Computed values

| Crystal | Symmetry | Method | Result |
|---|---|---|---|
| orthorhombic GaPu3S6 | Cmc21, no. 36 | r²SCAN | mean net atomic charge of Ga from Bader analysis 1.31 e; mean net atomic charge of Pu from Bader analysis 1.86 e; mean net atomic charge of S from Bader analysis -1.15 e |
| rhombohedral Ra2CoB6O12 | R-3, no. 148 | r²SCAN+U | mean net atomic charge of Ra from Bader analysis 1.71 e; mean net atomic charge of Co from Bader analysis 1.48 e; mean net atomic charge of B from Bader analysis 2.41 e; mean net atomic charge of O from Bader analysis -1.61 e |